DFT results

Task: estimate the r2SCAN result for an O atom (bonded to 1 Ga and 2 Zn; 2.18 Å from the defect) at interstitial H (charge -1; as a hydroxyl; nearest metals Zn at 2.4 Å, Zn at 2.4 Å, In at 2.6 Å, Zn at 2.7 Å and Zn at 2.7 Å) in amorphous In-Ga-Zn-O (In:Ga:Zn = 1:3:6) (remark: not checked against measurements; a learned potential made the glass; metals trap two of the electrons, and in HSE06 such forms are almost never as stable as charge +1; without the cell's charged background, about 0.2 eV higher per unit of positive charge; with the core hole its sign may differ).
Answer: initial-state O 1s binding-energy shift (relative to its element's mean in the defect-free film) -0.28 eV and initial-state O 1s binding-energy shift (relative to the same atom without the defect) 0.09 eV

Task: estimate the r2SCAN+rVV10 result for the reaction O-SiMe3* + Hf(NEtMe)4 → O-Hf(NEtMe)3* + SiMe3(NEtMe) (inhibitor's displacement; following O-H* + SiMe3(NMe2) → O-SiMe3* + HNMe2; the grafted Si is bonded to one O of the surface) on α-cristobalite SiO2(101) with 4.9 Q3 silanols (single Si-OH) per nm² (cell cross-section 1.63 nm² parallel to the surface).
Answer: zero-point correction to the activation barrier (from the adsorbed state) -0.05 eV, zero-point correction to the transition-state energy (relative to the separated reactants) -0.04 eV and zero-point correction to the adsorption energy before reaction 0.00 eV